| formula | system | theory | remark | result |
|---|---|---|---|---|
| hydroxylated (101) face of α-cristobalite (SiO2) bearing 4.9 Q³ silanols per nm² | etch step (*O)3SiF + H2O(g) + H2O(g) → (*O)2SiF(OH) + *OH + H2O(g) (H2O breaking the Si-O back bond, with a second H2O as the proton's relay), A_cell = 1.63 nm² | rev-vdW-DF2//r2SCAN+rVV10 | not checked against measurements | co-adsorption energy of both molecules before reaction (negative if bound) -1.13 eV; reaction energy (from the separated reactants to the separated products) 0.38 eV; reaction energy (from the separated reactants to the separated products, at the best site found) -0.14 eV; reaction energy (from the separated reactants to the adsorbed products, before desorption) -0.03 eV |
| Si(110), with one H on each top Si atom | etch step (*Si)(*SiH)SiF2 + HF(g) + NH3(g) → (*Si)SiF3 + *SiH2 + NH3(g) (HF breaking the Si-Si chain bond, with NH3 as the proton's relay; once the site has reacted with 1 HF), 1.25 nm² cell | HSE06-D3(BJ)//r2SCAN+rVV10 with a ωB97M-V cluster correction | not checked against measurements | co-adsorption energy of both molecules before reaction (negative if bound) -0.88 eV; reaction energy (from the separated reactants to the separated products) -0.99 eV; reaction energy (from the separated reactants to the adsorbed products, before desorption) -1.21 eV; desorption energy of the gaseous product 0.22 eV |